[r2SCAN+rVV10] (001)-oriented silicon with a clean 2×1 surface, reaction GeH3SiH3(g) → GeH2SiH3* + H* (dissociative adsorption) at neighbouring atoms of two dimers in one row (bare Si and bare Si), 2.36 nm² cell (remark: so low a frequency is only rough): imaginary wavenumber of the transition state (lower limit) = 76 cm-1